Calculated properties

- CdZn3Se3Te [Cm]: rev-vdW-DF2 (remark: doubtful: it includes the strain energy of another functional's geometry) formation energy -0.54 eV per atom
- CuIn<sub>5</sub> [P4/mmm, no. 123]: HSE06 formation energy 0.03 eV per atom
- Cd<sub>2</sub>La<sub>2</sub>Sb<sub>2</sub>N [I4/mmm, no. 139]: PBEsol formation energy -0.68 eV per atom
- CaBePH [P3m1, no. 156]: RPA@r2SCAN formation energy -0.87 eV per atom
- Zr4AlSiN2 [P-6m2]: PBEsol formation energy -1.25 eV per atom
- NaGaSiO<sub>4</sub> [I-4, no. 82]: PBEsol formation energy -2.36 eV per atom
- TaTiMo<sub>2</sub>P<sub>4</sub> [Pmm2, no. 25]: PET-OMAD-S (machine-learned potential) formation energy -0.96 eV per atom
- CoGe<sub>2</sub>Al<sub>6</sub> [P-62m, no. 189]: LDA formation energy -0.21 eV per atom
- BaMgBiH [P3m1, no. 156]: HSE06 formation energy -0.76 eV per atom
- RuPtAl2 [P4/mmm]: LAK formation energy -1.03 eV per atom
- BaSr<sub>2</sub>Al<sub>2</sub>MoO<sub>9</sub> [P-3m1, no. 164]: PBEsol formation energy -2.87 eV per atom
- Al3BP3As [Pmm2]: r²SCAN formation energy -0.48 eV per atom
- V<sub>4</sub>NbB<sub>4</sub> [I4/m, no. 87]: r²SCAN formation energy -0.40 eV per atom
- Ti<sub>7</sub>MnGe<sub>4</sub> [C2/m, no. 12]: PBEsol formation energy -0.66 eV per atom
- Zn<sub>6</sub>Ag<sub>2</sub>B [Fm-3m, no. 225]: PBEsol formation energy 0.19 eV per atom
- Ca<sub>2</sub>ScSe<sub>3</sub> [Immm, no. 71]: LDA formation energy -1.96 eV per atom
- BeZnB [F-43m, no. 216]: RPA@r2SCAN formation energy 0.30 eV per atom
- Mn<sub>4</sub>Zn<sub>3</sub>GaGe<sub>4</sub> [Amm2, no. 38]: LDA (remark: doubtful: it includes the strain energy of another functional's geometry) formation energy -0.03 eV per atom
- BaNiS<sub>3</sub> [P6<sub>3</sub>/mmc, no. 194]: r²SCAN formation energy -1.13 eV per atom
- Ir2PtAl4 [R-3m]: HSE06 formation energy -1.08 eV per atom
- HfTiSnO<sub>6</sub> [P312, no. 149]: HSE06 formation energy -2.72 eV per atom
- MoRuRhSi [I4/mmm, no. 139]: AM05 formation energy -0.52 eV per atom
- Mg3ZnSe4 [P4/mmm]: PBEsol formation energy -1.04 eV per atom
- ordered Ti<sub>5</sub>Al<sub>0.5</sub>Ga<sub>0.5</sub> [C2/m, no. 12]: LDA (remark: doubtful: it includes the strain energy of another functional's geometry) formation energy -0.18 eV per atom
- ScIrGa5 [P4/mmm]: HSE06 formation energy -0.60 eV per atom
- BeZnCd<sub>4</sub>Te<sub>6</sub> [Cm, no. 8]: PBEsol formation energy -0.37 eV per atom
- WTiPd<sub>4</sub> [P4/mmm, no. 123]: HSE06 (remark: doubtful: it includes the strain energy of another functional's geometry) formation energy -0.31 eV per atom
- Mg<sub>6</sub>Pd<sub>2</sub>Al [P-3m1, no. 164]: PBEsol formation energy -0.29 eV per atom
- CaLaRuNi [Amm2]: PBEsol formation energy -0.06 eV per atom
- Y4SiSeS2 [P2/m]: r²SCAN formation energy -1.95 eV per atom
- ZrPt<sub>2</sub>SSe<sub>5</sub> [P3m1, no. 156]: TM (remark: doubtful: it includes the strain energy of another functional's geometry) formation energy -0.71 eV per atom
- TlTeO3F [P21/m]: r²SCAN formation energy -1.17 eV per atom